First-principles data

gaseous VI4, name: vanadium tetraiodide by PBE0-D3(BJ)//ωB97X-D3(BJ) (remark: not checked against measurements; the double hybrid and the other functionals disagree) => vertical IP 8.18 eV, adiabatic ionisation potential (AIP) 8.22 eV
gaseous Ga(OiPr)2, name: diisopropoxogallium by B2GP-PLYP-D3(BJ)//ωB97X-D3(BJ) (remark: not checked against measurements) => vertical IP 7.66 eV, adiabatic ionisation potential (AIP) 6.79 eV, EA (vertical) 1.39 eV, adiabatic electron affinity E_ea 2.25 eV, VDE (anion) 2.74 eV
gaseous BeMe2, name: dimethylberyllium by B2GP-PLYP-D3(BJ)//ωB97X-D3(BJ) (remark: not checked against measurements) => vertical IP 10.49 eV, adiabatic ionisation potential (AIP) 9.90 eV
gaseous SnH(OMe), name: hydrido(methoxo)tin by ωB97M-V//ωB97X-D3(BJ) (remark: not checked against measurements) => vertical IP 9.07 eV, adiabatic ionisation potential (AIP) 8.59 eV, EA (vertical) 0.71 eV, adiabatic electron affinity E_ea 0.89 eV, VDE (anion) 1.00 eV